Simulation summary

Q: What does LDA give for rhombohedral SrPtGe2 [R-3m]?
A: The N(E) within ~0.2 eV of E_F is 0.307 states/eV per atom and the Fermi-surface average of v_F is 7.098 10⁵ m/s.

Task: estimate the LAK result for tetragonal Ba2TcO4 [I4/mmm].
Answer: N(E) within ~0.2 eV of E_F 0.377 states/eV per atom

Task: estimate the HSE12s result for MnFe2CoNi [Fmm2] (+2% uniaxial strain along [010]).
Answer: N(E) within ~0.2 eV of E_F 0.271 states/eV per atom, spin polarization near E_F -19.20 % and largest atomic spin magnetic moment 3.744 Bohr magnetons

Task: estimate the PBEsol result for orthorhombic TiMo2TaSi4 [Pmm2] (+2.4% biaxial (100) strain at constant perpendicular cell length) (remark: doubtful).
Answer: N(E) within ~0.2 eV of E_F 0.471 states/eV per atom and E_strained − E_unstrained 21.76 meV atom⁻¹

Task: estimate the LDA (VWN) result for cubic Laves phase CaNi2.
Answer: N(E) within ~0.2 eV of E_F 0.874 states/eV per atom

Task: estimate the GAM result for tetragonal ThCuPO [P4/nmm] (-2% biaxial strain parallel to (110)).
Answer: N(E) within ~0.2 eV of E_F 0.063 states/eV per atom, E_strained − E_unstrained 10.48 meV atom⁻¹ and avg. in-plane stress (+ = tension) -5.065 GPa

Q: What does LDA give for monoclinic HfTa2Te6 [C2/m] (under an applied pressure of 1 GPa)?
A: The N(E) within ~0.2 eV of E_F is 0.571 states/eV per atom.

Task: estimate the PBEsol result for a 2D form of tantalum disulphide.
Answer: N(E) within ~0.2 eV of E_F 0.515 states/eV per atom

Task: estimate the rVV10 result for monoclinic Fe3CoPd2 [C2/m].
Answer: N(E) within ~0.2 eV of E_F 0.817 states/eV per atom, spin polarization near E_F -60.67 % and largest atomic spin magnetic moment 2.764 Bohr magnetons

Task: estimate the PBEsol+SOC result for Co2PdGeSi2 [P4/mmm] (at 3 GPa) (remark: doubtful: the result may owe much to the strain of another method's geometry).
Answer: N(E) within ~0.2 eV of E_F 0.631 states/eV per atom

Q: What does LDA give for Ta2GaC MAX phase [P63/mmc]?
A: The N(E) within ~0.2 eV of E_F is 0.392 states/eV per atom.

Task: estimate the GAM result for tetragonal VTaSi [I4/mmm].
Answer: N(E) within ~0.2 eV of E_F 0.827 states/eV per atom